Simulation summary

trisilylamine adsorbed on bare W(110), coverage 0.88 per nm², intact by r²SCAN+rVV10 (remark: partly dissociated, with a bond stretched by over 18%; at best metastable, as a reacted form is lower in r2SCAN+rVV10) => shortest Si(adsorbate)-W(surface) bond length 2.52 Å, shortest N(adsorbate)-W(surface) bond length 2.26 Å, shortest H(adsorbate)-W(surface) bond length 1.82 Å, maximum adsorption-induced Si–H bond length change 0.285 Å, maximum adsorption-induced Si–N bond length change 0.094 Å